Simulation summary

## slab of GaN with Si3N4-covered polar faces, N vacancy (charge +3; 3.3 Å into the GaN from the interface at the N face (000-1) of GaN; nearest its centre are Ga at 2.4 Å, Ga at 2.4 Å and Ga at 2.4 Å) in a stack
PBEsol on HSE06 geometries results
remark: atoms' shifts narrowly missed their lab check; one small model of the interface
initial-state N 1s CLS due to the defect, average of 2 atoms at r = 3.3 Å from the defect center, the 3rd highest of 3 sets at that distance: 1.15 eV
initial-state N 1s BE shift due to the defect for the atom with the 2nd highest of 3 distinct values 3.3 Å from its center: 1.19 eV
initial-state N 1s binding-energy shift caused by the defect (mean over 2 atoms 3.3 Å from the defect's centre, the highest in value of 3 sorts there): 1.29 eV
defect-induced Ga 2p BE shift in the initial-state approximation (one atom, 3.3 Å from the defect center): 1.16 eV
defect-induced N 1s BE shift in the initial-state approximation (one atom, 3.5 Å from the defect center): 1.18 eV